Relaxed structures from a DFT study of the gas-phase protolysis BBr2OCH3 + CH3OH → BBr(OCH3)2 + HBr

They can include metastable forms and fragments. Learned potentials proposed many of the starting structures.

A free molecule (1 B, 1 Br, 2 C, 6 H and 2 O atoms, singlet), relaxed in ωB97X-D3(BJ):
12
pbc="F F F"
C 1.418 -1.068 -1.257
H 0.664 -1.867 -1.19
H 2.019 -1.071 -0.335
H 2.071 -1.251 -2.122
O 0.798 0.202 -1.455
B -0.062 0.673 -0.53
Br -0.861 2.407 -0.882
O -0.352 -0.03 0.587
C -1.25 0.421 1.595
H -1.284 -0.355 2.373
H -2.259 0.572 1.182
H -0.901 1.367 2.035

The reactants' complex (1 B, 2 Br, 2 C, 7 H and 2 O atoms, singlet), relaxed in ωB97X-D3(BJ):
14
pbc="F F F"
C -0.153 -0.248 2.264
H 0.607 0.51 2.517
H 0.214 -1.241 2.574
H -1.086 -0.023 2.799
O -0.434 -0.233 0.875
B 0.584 -0.497 -0.014
Br 1.343 -2.359 -0.041
Br 2.098 0.862 -0.042
C -0.776 0.86 -1.792
H -1.504 1.04 -0.995
H -0.035 1.67 -1.83
H -1.276 0.71 -2.757
O -0.114 -0.389 -1.442
H 0.53 -0.662 -2.114
